DFT results

tetragonal Hg$_2$AgBSe$_4$ (I$\bar{4}$) was studied in mBJ (remark: doubtful), where its m$_h$* (harmonic average over directions) equals 0.230 m₀.
Within BLYP, LiGeNO (Pmmn) (remark: doubtful) is found to have a m$_h$* (harmonic average over directions) of 0.656 m₀.
Within TASK, LiZnAsO4 (I-4) is found to have a m$_h$* (harmonic average over directions) of 3.268 m₀.
SnBi4Se7 (P-3m1) was studied in TASK, where its m$_h$* (harmonic average over directions) equals 0.424 m₀.
SbInSe3 (R3c) was studied in EV93, where its m$_h$* (harmonic average over directions) equals 0.655 m₀.
Within DFT-PBEsol, trigonal ZnSiN$_2$ (zinc silicon nitride) (P3m1) is found to have a m$_h$* (harmonic average over directions) of 0.635 m₀, a G$_H$ of 94.89 GPa, a Hill Young's modulus E$_H$ of 243.2 GPa, a second-order elastic constant C$_{11}$ of 321.4 GPa and a second-order elastic constant C$_{12}$ of 126.5 GPa.
tetragonal ZnLa$_2$O$_4$ (I4/mmm) was studied in DFT (r2SCAN), where its m$_h$* (harmonic average over directions) equals 0.732 m₀.
Within MVS, RbLiO (F-43m) (remark: doubtful) is found to have a m$_h$* (harmonic average over directions) of 3.051 m₀.
Within DFT-PBEsol, rhombohedral BiAlScLiO$_6$ (R3) is found to have a m$_h$* (harmonic average over directions) of 3.542 m₀, a G$_H$ of 71.69 GPa, a Hill Young's modulus E$_H$ of 182.8 GPa, a second-order elastic constant C$_{11}$ of 237.2 GPa, a second-order elastic constant C$_{12}$ of 97.91 GPa and a second-order elastic constant C$_{13}$ of 75.78 GPa.
Within r2SCAN+D3(BJ), orthorhombic TiO$_3$ (Cmcm) (remark: doubtful) is found to have a m$_h$* (harmonic average over directions) of 3.544 m₀.
Within DFT (r2SCAN), trigonal CaBa$_2$Te$_3$ (P$\bar{3}$m1) is found to have a m$_h$* (harmonic average over directions) of 0.433 m₀, a G$_H$ of 19.62 GPa, a Hill Young's modulus E$_H$ of 49.16 GPa, a second-order elastic constant C$_{11}$ of 56.78 GPa and a second-order elastic constant C$_{12}$ of 18.39 GPa.
defect chalcopyrite zinc aluminum telluride was studied in DFT (LDA), where its m$_h$* (harmonic average over directions) equals 0.273 m₀.
Within DFT (r2SCAN), monoclinic Al$_2$La$_2$Se$_3$S (Pm) is found to have a m$_h$* (harmonic average over directions) of 0.523 m₀ and a max. Γ phonon freq. (computed cell) of 358.6 cm-1.
Within DFT (r2SCAN), LiInSeS (I212121) is found to have a m$_h$* (harmonic average over directions) of 0.545 m₀.
CuAl3N2S2 (P-4m2) was studied in DFT (r2SCAN) (remark: doubtful), where its m$_h$* (harmonic average over directions) equals 1.447 m₀.
Within DFT-PBEsol, monoclinic AgLaSrS$_3$ (C2/m) (remark: doubtful) is found to have a m$_h$* (harmonic average over directions) of 0.442 m₀.